Computed values

With DFT-PBEsol, we obtain for ZnRh2O4 (No. 227) (remark: doubtful) a formation energy from the elements of -1.01 eV/atom.

Calculations on the (100) surface of Ga3AsSb2 (Imm2) (8.4 Å film) with RPBE (remark: doubtful: it includes the strain energy of another functional's geometry) yield a surface energy σ of 0.34 J m-2.

With DFT-PBEsol, we obtain for a (10-10) slab of Ga3PAs2 (No. 186) (6.8 Å thick film) an average nearest-neighbor distance of 2.365 Å, a slab thickness between the outermost nuclei of 5.172 Å and a minimum interatomic distance of 2.262 Å.

Calculations on ordered Si0.5Ge0.3Sn0.2 (No. 44) with PET-MAD-S 1.6 (machine-learned potential) yield a bulk modulus K of 69 GPa.